DFT results

1. double perovskite barium indium niobate: DFT (r2SCAN) calculated density 6.70 g/cm³, energy relative to competing phases -61 meV/atom, cohesive energy per atom 5.90 eV atom⁻¹
2. hexagonal Ga₄Se₃S in P6₃mc, #186: HSE06 with spin-orbit coupling where it matters, averaged at 300 K, over all directions average effective mass of holes with the HSE06 hybrid functional 0.43 m0
3. YAlCO in R-3m: DD-RSH-CAM with spin-orbit coupling theoretical minimum direct energy gap less the fundamental gap with the dielectric-dependent range-separated hybrid DD-RSH-CAM 0.95 eV
4. tetragonal In₂AgAsTe₂ in I4̄m2, #119: hybrid DFT (HSE06) theoretical energy gap 0.52 eV
5. tetragonal ZnFe₉Ge₂ in I4/mmm, #139: r2SCAN, with independent particles k (film, λ = 365 nm) 2.75, thin-film refractive index (n) at λ = 365 nm 2.07
6. Co8N in Fm-3m, (331) surface: DFT (r2SCAN) surface formation energy 2.29 J/m²
7. tetragonal MoZrN in P4/nmm, #129: DFT (r2SCAN) width of the photon-energy interval showing hyperbolic behaviour 0.00 eV, CIELAB chroma 7, L* value 71, a* (+ red, − green) 2, CIE b* -7, lowest plasma energy ħω_p over all polarisations 4.71 eV
8. trigonal Al₂CS in P3̄m1, #164: DFT (r2SCAN) total magnetic moment per atom 0.00 Bohr magnetons per atom
9. triclinic Hf₇N₈ in P1̄, #2, wavelength: 633, thickness: 10: r2SCAN, for the best-conducting or the mean polarisation ħω_p of the lowest plasmon (most conductive polarisation or polarisation average) 2.60 eV
10. tetragonal Cu₂CaO₄ in I4₁/a, #88: phonons at Γ and the response to a field (r2SCAN+U) static dielectric constant used in AMSET 11.4, effective polar phonon energy 48 meV
11. orthorhombic NbTl₂RbO₄ in Imm2, #44: DFT (r2SCAN) total magnetic moment per atom 0.00 Bohr magnetons per atom
12. CsGdZnO3 in Cmcm: r2SCAN, with HSE06's ε∞ maximum phonon frequency ω_max at Γ (with NAC) 592 cm-1, static birefringence Δn(0) 2.72